First-principles data

We ran r2SCANh on the scandium tungsten oxide ScWO₄ (space group #12) and found that its V/N is 11 Å3/atom.